{"compound": "NaLiZnO2", "space_group": "C2/m", "method": "DD-r2SCANH with spin-orbit coupling", "calculated bandgap energy [eV]": 4.98}
{"compound": "Pd9Al16", "space_group": "Fm-3m", "method": "r²SCAN", "calculated bandgap energy [eV]": 0.00}
{"compound": "Li2LaSn", "space_group": "Fm-3m", "method": "r²SCAN", "calculated bandgap energy [eV]": 0.00}
{"compound": "Cs2MgBr4", "space_group": "Pnma", "method": "DD-r2SCANH with spin-orbit coupling", "calculated bandgap energy [eV]": 7.26}
{"compound": "cesium peroxide", "space_group": "Immm", "method": "G0W0 with spin-orbit coupling", "calculated bandgap energy [eV]": 3.93}
{"compound": "Li2Cd3SiSb4", "space_group": "I-42m", "method": "HSE", "calculated bandgap energy [eV]": 0.79}
{"compound": "TlTaCl6", "space_group": "R-3", "method": "r2SCAN+rVV10", "calculated bandgap energy [eV]": 2.95}
{"compound": "K3Na5Ti4O12", "space_group": "P1", "method": "HSE", "calculated bandgap energy [eV]": 5.50}
{"compound": "RuSbAs", "space_group": "P21/c", "method": "HSE", "calculated bandgap energy [eV]": 0.73}
{"compound": "GeAs2Te4", "space_group": "R-3m", "method": "r2SCAN+rVV10", "calculated bandgap energy [eV]": 0.25}
{"compound": "W3MoTe8", "space_group": "P-6m2", "method": "HSE", "calculated bandgap energy [eV]": 1.22}
{"compound": "RbLa(CN2)2", "space_group": "R-3m", "method": "HSE", "calculated bandgap energy [eV]": 4.20}